When the reaction [C8H17S]* + Ru(EtCp)2 → EtCp* + [C8H17S]Ru(EtCp) (Ru(EtCp)2 = bis(ethylcyclopentadienyl)ruthenium) at a full inhibitor layer of 1-octanethiol (bound by OctSH → C8H17S* + ½ H2; 5.6 per nm²), less one molecule per cell, on clean TiN(100) (cell footprint 1.78 nm²) is calculated with optB88-vdW//r2SCAN+rVV10 (remark: not checked against measurements; from a constrained structure, not a true saddle; the reference layer relaxed to a lower form), the transition-state energy (relative to the separated reactants) is 7.35 eV and the activation barrier (from the adsorbed state) is 8.14 eV.
We ran rev-vdW-DF2//r2SCAN+rVV10 on the reaction Hf(OiPr)4 → Hf(OiPr)3* + OiPr* (Hf(OiPr)4 = tetraisopropoxohafnium) at a full inhibitor layer of butanethiol (bound by BuSH → C4H9S* + ½ H2; 6.1 per nm²), less one molecule per cell, on bare W(110) (1.48 nm² cell) (remark: not checked against measurements; from a constrained structure, not a true saddle; the reference layer relaxed to a lower form) and found that its transition-state energy (relative to the separated reactants) is 5.44 eV, its activation barrier (from the adsorbed state) is 6.09 eV and its shift of the transition-state energy by the inhibitor (inhibited less uninhibited surface, each at its best site) is 8.34 eV.